First-principles data

ωB97X-D3(BJ) predicts that the initial complex formed between Ta(NH₂)₃Cl₂ and NH₃ in the gas phase before protolytic cleavage to Ta(NH₂)₄Cl and HCl (singlet state) has a H–Cl distance (bond formed in the reaction) of 2.65 Å and a H-Cl Mayer bond order (bond formed by the reaction) of 0.00.
ωB97X-D3(BJ) predicts that the initial complex formed between Ta(CH₃)₃(NH₂)Cl and NH₃ in the gas phase before protolytic cleavage to Ta(CH₃)₃(NH₂)₂ and HCl (singlet state) has a H–Cl distance (bond formed in the reaction) of 2.95 Å and a H-Cl Mayer bond order (bond formed by the reaction) of 0.00.